{"formula": "O vacancy with added NH near the interface of amorphous SiO2 on amorphous InGaZnO4", "case": "5.6 Å into the amorphous SiO2 from interface 1", "xc": "HSE06 hybrid DFT", "remark": "one site in one model; not checked against measurements", "dissociation energy into the defect plus a free NH radical (positive if bound), charge +2 conserved [eV]": 1.52, "dissociation energy into the defect plus a free NH radical (positive if bound), charge +1 conserved [eV]": 4.15, "dissociation energy into the defect plus a free NH radical (positive if bound), charge 0 conserved [eV]": 6.45, "E_bind(NH) (relative to the isolated radical, Fermi energy at the VBM of amorphous InGaZnO4, positive if exothermic) [eV]": 1.52, "E_b(NH) (free-radical reference, E_F at mid-gap of a-InGaZnO4, positive if bound) [eV]": 2.00, "NH binding energy referenced to the isolated radical (E_F at the conduction band edge E_C of amorphous InGaZnO4, positive if favorable) [eV]": 4.60}